Within r2SCAN meta-GGA, a (001)-oriented surface of B1 scandium nitride (6.7 Å thin film) is found to have an IP of 3.61 eV.
Within DFT (PBE), the (100) surface of Pd2GeSi (Pmn21) (5.2 Å film) is found to have a work function Φ of 4.39 eV.
Within LAK, a (010)-oriented surface of orthorhombic ScInAlN$_3$ (Imm2) (8.9 Å thin film) (remark: doubtful: it includes the strain energy of another functional's geometry) is found to have a surface energy σ of 0.86 J/m^2.
A (001)-oriented surface of η-AuSn$_4$ (Ccce) (6.6 Å thin film) was studied in DFT (PBEsol) (remark: doubtful: it includes the strain energy of another functional's geometry), where its surface energy σ equals 0.60 J/m^2.
monoclinic In$_2$GaAl$_2$P$_5$ (Cm) was studied in DFT (PBEsol), where its computed widest gap in the density of states around E$_F$ equals 1.364 eV and its computed energy of the lowest unoccupied state relative to the highest occupied state equals 1.364 eV.
A (11$\bar{2}$0)-oriented surface of wurtzite tin carbide (P6$_3$mc) (10.7 Å film with H-terminated surfaces) was studied in DFT (PBEsol), where its computed direct gap E$_g$,dir equals 1.933 eV.
Within PBE+D3(BJ), a sheet of monoclinic Mg$_2$ClBr$_3$ (P2/m) (thickness 1 layer) is found to have a formation energy of -1.75 eV atom⁻¹.
Cadmium-site copper in orthorhombic cadmium stannate (1/8 substitution) was studied in DFT (PBE), where its computed energy of the lowest unoccupied state relative to the highest occupied state equals 0.000 eV.
Within MACE-MPA-0 (machine-learned potential), cubic NaSr$_2$O$_6$Cl (Fm$\bar{3}$m) is found to have a volume per atom of 12.2 A^3/atom.
Within vdW-DF-cx, a (010) film of PtNiSi$_2$ (≈11-Å-thick layer, indices in the ordered crystal's lattice basis) is found to have a work function Φ of 4.84 eV.
Within PET-OMAD-S (machine-learned potential), a (10$\bar{1}$0)-oriented surface of rhombohedral MgAg (R$\bar{3}$m) (6.1 Å thin film) is found to have a surface energy σ of 0.90 J/m^2.
Within PET-OMat-S (machine-learned potential), Pb2Cd2Sn2TeSe5 (Cm) is found to have a volume per atom of 28.2 A^3/atom.